Computed values

formula, symmetry, method, result
orthorhombic La2PtSi (lanthanum platinum silicide), Amm2, r2SCAN meta-GGA, electric field gradient Vzz at Si -2.30 ×10²¹ V/m²; EFG asymmetry parameter η at the Si site 0.66
monoclinic Ca2RhSnO6 (calcium rhodium tin oxide), P21/c, r2SCAN meta-GGA, electric field gradient Vzz at Ca -2.54 ×10²¹ V/m²; EFG asymmetry parameter η at the Ca site 0.06; size of the Ca NMR quadrupolar coupling CQ 2.51 MHz; highest pure quadrupole resonance frequency of calcium 0.537 MHz; electric field gradient Vzz at Rh -15.9 ×10²¹ V/m²; EFG asymmetry parameter η at the Rh site 0.56
orthorhombic intermetallic La5PtAg2, Pbam, r2SCAN meta-GGA, electric field gradient Vzz at Ag 8.55 ×10²¹ V/m²; EFG asymmetry parameter η at the Ag site 0.34
monoclinic Cs2TlPaBr8 (cesium thallium protactinium bromide), P2/m, r2SCAN+rVV10, electric field gradient Vzz at Cs -7.52 ×10²¹ V/m²; EFG asymmetry parameter η at the Cs site 0.54; size of the Cs NMR quadrupolar coupling CQ 0.624 MHz; highest pure quadrupole resonance frequency of cesium 0.130 MHz; electric field gradient Vzz at Tl -25.5 ×10²¹ V/m²; EFG asymmetry parameter η at the Tl site 0.24
trigonal intermetallic CaLaPt2Ga2, P-3m1, r2SCAN meta-GGA, electric field gradient Vzz at Ca -1.20 ×10²¹ V/m²; EFG asymmetry parameter η at the Ca site 0.00; size of the Ca NMR quadrupolar coupling CQ 1.19 MHz; highest pure quadrupole resonance frequency of calcium 0.254 MHz; electric field gradient Vzz at La -9.18 ×10²¹ V/m²; EFG asymmetry parameter η at the La site 0.00
Pd4Au3Ga2, C2/m, r2SCAN meta-GGA, electric field gradient Vzz at Ga 8.25 ×10²¹ V/m²; EFG asymmetry parameter η at the Ga site 0.35; size of the Ga NMR quadrupolar coupling CQ 34.1 MHz; highest pure quadrupole resonance frequency of gallium 17.4 MHz
Sc4InSnN2, P-6m2, r2SCAN meta-GGA, electric field gradient Vzz at In -28.9 ×10²¹ V/m²; EFG asymmetry parameter η at the In site 0.00; size of the In NMR quadrupolar coupling CQ 539 MHz; highest pure quadrupole resonance frequency of indium 89.8 MHz; electric field gradient Vzz at Sn -33.2 ×10²¹ V/m²; EFG asymmetry parameter η at the Sn site 0.00
La2Cu2Al, C2/c, r2SCAN meta-GGA, electric field gradient Vzz at La 8.92 ×10²¹ V/m²; EFG asymmetry parameter η at the La site 0.81; size of the La NMR quadrupolar coupling CQ 44.4 MHz; highest pure quadrupole resonance frequency of lanthanum 8.85 MHz; electric field gradient Vzz at Cu 6.88 ×10²¹ V/m²; EFG asymmetry parameter η at the Cu site 0.24
monoclinic C2H9Ag2N2S3Sb, Pc, r2SCAN+rVV10, electric field gradient Vzz at Sb -25.5 ×10²¹ V/m²; EFG asymmetry parameter η at the Sb site 0.15; size of the Sb NMR quadrupolar coupling CQ 334 MHz; highest pure quadrupole resonance frequency of antimony 99.8 MHz
monoclinic MgCd2OsO6 (magnesium cadmium osmium oxide), P21/c, r2SCAN meta-GGA, electric field gradient Vzz at Mg -0.97 ×10²¹ V/m²; EFG asymmetry parameter η at the Mg site 0.21; size of the Mg NMR quadrupolar coupling CQ 4.66 MHz; highest pure quadrupole resonance frequency of magnesium 1.39 MHz; electric field gradient Vzz at Cd -5.23 ×10²¹ V/m²; EFG asymmetry parameter η at the Cd site 0.36
monoclinic GaVO2 (gallium vanadium oxide), C2/m, r2SCAN+U, electric field gradient Vzz at Ga 0.65 ×10²¹ V/m²; EFG asymmetry parameter η at the Ga site 0.22; size of the Ga NMR quadrupolar coupling CQ 2.69 MHz; highest pure quadrupole resonance frequency of gallium 1.36 MHz; electric field gradient Vzz at V -6.31 ×10²¹ V/m²; EFG asymmetry parameter η at the V site 0.95
hexagonal Nb4GaSnC2 (niobium gallium tin carbide), P-6m2, r2SCAN meta-GGA, electric field gradient Vzz at C 0.07 ×10²¹ V/m²; EFG asymmetry parameter η at the C site 0.00
hexagonal intermetallic BaPt3In2, P6/mmm, r2SCAN meta-GGA, electric field gradient Vzz at Ba 3.68 ×10²¹ V/m²; EFG asymmetry parameter η at the Ba site 0.00; size of the Ba NMR quadrupolar coupling CQ 21.0 MHz; highest pure quadrupole resonance frequency of barium 10.5 MHz; electric field gradient Vzz at In -13.2 ×10²¹ V/m²; EFG asymmetry parameter η at the In site 0.00
orthorhombic AgScHfS4 (silver scandium hafnium sulfide), Imma, r2SCAN meta-GGA, electric field gradient Vzz at Ag 0.86 ×10²¹ V/m²; EFG asymmetry parameter η at the Ag site 0.85; electric field gradient Vzz at Sc 1.07 ×10²¹ V/m²; EFG asymmetry parameter η at the Sc site 0.79; size of the Sc NMR quadrupolar coupling CQ 5.70 MHz; highest pure quadrupole resonance frequency of scandium 1.14 MHz
monoclinic Sc4W2Sn3C3 (scandium tungsten tin carbide), C2/c, r2SCAN meta-GGA, electric field gradient Vzz at W 14.4 ×10²¹ V/m²; EFG asymmetry parameter η at the W site 0.46
monoclinic HgPdSe2 (mercury palladium selenide), C2/m, r2SCAN+rVV10, electric field gradient Vzz at Se 15.9 ×10²¹ V/m²; EFG asymmetry parameter η at the Se site 0.00
trigonal YMgPt2Ge2 (yttrium magnesium platinum germanide), P-3m1, r2SCAN meta-GGA, electric field gradient Vzz at Y -1.00 ×10²¹ V/m²; EFG asymmetry parameter η at the Y site 0.00; electric field gradient Vzz at Mg 0.64 ×10²¹ V/m²; EFG asymmetry parameter η at the Mg site 0.00; size of the Mg NMR quadrupolar coupling CQ 3.08 MHz; highest pure quadrupole resonance frequency of magnesium 0.925 MHz
MgPtZn2, Pnma, r2SCAN meta-GGA, electric field gradient Vzz at Mg 2.82 ×10²¹ V/m²; EFG asymmetry parameter η at the Mg site 0.94; size of the Mg NMR quadrupolar coupling CQ 13.6 MHz; highest pure quadrupole resonance frequency of magnesium 3.63 MHz; electric field gradient Vzz at Zn 9.05 ×10²¹ V/m²; EFG asymmetry parameter η at the Zn site 0.77
rhombohedral intermetallic Sc4Ni2CuZn, R-3m, r2SCAN meta-GGA, electric field gradient Vzz at Ni 0.02 ×10²¹ V/m²; electric field gradient Vzz at Cu 0.25 ×10²¹ V/m²; EFG asymmetry parameter η at the Cu site 0.00; size of the Cu NMR quadrupolar coupling CQ 1.35 MHz; highest pure quadrupole resonance frequency of copper 0.676 MHz; electric field gradient Vzz at Zn -0.54 ×10²¹ V/m²
monoclinic K2SrMnF6 (potassium strontium manganese fluoride), P21/c, r2SCAN+U, electric field gradient Vzz at K -1.27 ×10²¹ V/m²; EFG asymmetry parameter η at the K site 0.31; size of the K NMR quadrupolar coupling CQ 1.85 MHz; highest pure quadrupole resonance frequency of potassium 0.942 MHz; electric field gradient Vzz at Sr 1.35 ×10²¹ V/m²; EFG asymmetry parameter η at the Sr site 0.37
Al2GeSe4, Cccm, r2SCAN meta-GGA, electric field gradient Vzz at Al -0.97 ×10²¹ V/m²; EFG asymmetry parameter η at the Al site 0.53; size of the Al NMR quadrupolar coupling CQ 3.43 MHz; highest pure quadrupole resonance frequency of aluminum 0.978 MHz; electric field gradient Vzz at Ge -1.74 ×10²¹ V/m²; EFG asymmetry parameter η at the Ge site 0.49
rhombohedral intermetallic ZrNi4Al3, R-3m, r2SCAN meta-GGA, electric field gradient Vzz at Zr -5.76 ×10²¹ V/m²; EFG asymmetry parameter η at the Zr site 0.00; size of the Zr NMR quadrupolar coupling CQ 24.5 MHz; highest pure quadrupole resonance frequency of zirconium 7.35 MHz
tetragonal intermetallic Y2ScAl3, P4/mmm, r2SCAN meta-GGA, electric field gradient Vzz at Y -1.00 ×10²¹ V/m²; EFG asymmetry parameter η at the Y site 0.00; electric field gradient Vzz at Sc 0.60 ×10²¹ V/m²; EFG asymmetry parameter η at the Sc site 0.00; size of the Sc NMR quadrupolar coupling CQ 3.17 MHz; highest pure quadrupole resonance frequency of scandium 0.679 MHz
monoclinic MgMn3CrO8 (magnesium manganese chromium oxide), Cm, r2SCAN+U, electric field gradient Vzz at Mg -0.30 ×10²¹ V/m²; EFG asymmetry parameter η at the Mg site 0.04; size of the Mg NMR quadrupolar coupling CQ 1.45 MHz; highest pure quadrupole resonance frequency of magnesium 0.435 MHz; electric field gradient Vzz at Cr -2.26 ×10²¹ V/m²; EFG asymmetry parameter η at the Cr site 0.63
orthorhombic ZnMnO2 (zinc manganese oxide), Pna21, r2SCAN+U, electric field gradient Vzz at Zn 0.47 ×10²¹ V/m²; EFG asymmetry parameter η at the Zn site 0.07; size of the Zn NMR quadrupolar coupling CQ 1.37 MHz; highest pure quadrupole resonance frequency of zinc 0.411 MHz; electric field gradient Vzz at Mn -0.53 ×10²¹ V/m²; EFG asymmetry parameter η at the Mn site 0.85
trigonal AlSnIrO6 (aluminum tin iridium oxide), P-31c, r2SCAN meta-GGA, electric field gradient Vzz at Al 0.32 ×10²¹ V/m²; EFG asymmetry parameter η at the Al site 0.00; size of the Al NMR quadrupolar coupling CQ 1.13 MHz; highest pure quadrupole resonance frequency of aluminum 0.339 MHz; electric field gradient Vzz at Sn -2.52 ×10²¹ V/m²; EFG asymmetry parameter η at the Sn site 0.00
tetragonal V2CrB2 (vanadium chromium boride), P4/mbm, r2SCAN meta-GGA, electric field gradient Vzz at V 0.82 ×10²¹ V/m²; EFG asymmetry parameter η at the V site 0.57; size of the V NMR quadrupolar coupling CQ 1.03 MHz; highest pure quadrupole resonance frequency of vanadium 0.213 MHz; electric field gradient Vzz at Cr 1.43 ×10²¹ V/m²; EFG asymmetry parameter η at the Cr site 0.00
orthorhombic Sc3S (scandium sulfide), Cmcm, r2SCAN meta-GGA, electric field gradient Vzz at S -2.40 ×10²¹ V/m²; EFG asymmetry parameter η at the S site 0.27; size of the S NMR quadrupolar coupling CQ 4.02 MHz; highest pure quadrupole resonance frequency of sulfur 2.04 MHz
tetragonal intermetallic MnFeSn4, I422, r2SCAN meta-GGA, electric field gradient Vzz at Mn -4.10 ×10²¹ V/m²; EFG asymmetry parameter η at the Mn site 0.09; size of the Mn NMR quadrupolar coupling CQ 32.7 MHz; highest pure quadrupole resonance frequency of manganese 9.80 MHz; electric field gradient Vzz at Fe -4.03 ×10²¹ V/m²; EFG asymmetry parameter η at the Fe site 0.21
tetragonal Ba7SnBi2O2 (barium tin bismuth oxide), I4/mmm, r2SCAN+rVV10, electric field gradient Vzz at O 2.62 ×10²¹ V/m²; EFG asymmetry parameter η at the O site 0.00; size of the O NMR quadrupolar coupling CQ 1.62 MHz; highest pure quadrupole resonance frequency of oxygen 0.486 MHz
tetragonal HoCuAs2 (holmium copper arsenide), P4/nmm, r2SCAN meta-GGA, electric field gradient Vzz at Cu 0.98 ×10²¹ V/m²; EFG asymmetry parameter η at the Cu site 0.00; size of the Cu NMR quadrupolar coupling CQ 5.21 MHz; highest pure quadrupole resonance frequency of copper 2.60 MHz
La2Au4Al3Ge, P-4m2, r2SCAN meta-GGA, electric field gradient Vzz at La 5.73 ×10²¹ V/m²; EFG asymmetry parameter η at the La site 0.74; size of the La NMR quadrupolar coupling CQ 28.5 MHz; highest pure quadrupole resonance frequency of lanthanum 5.75 MHz; electric field gradient Vzz at Ge -5.66 ×10²¹ V/m²; EFG asymmetry parameter η at the Ge site 0.00